Computed values

At the MS-B86bl level, Ni2CuAg5Al2 (space group Pm) (remark: doubtful: it includes the strain energy of another functional's geometry) shows an energy of mixing from NiCu3Al and NiAg3Al in the R3m structure of 16.12 meV/atom.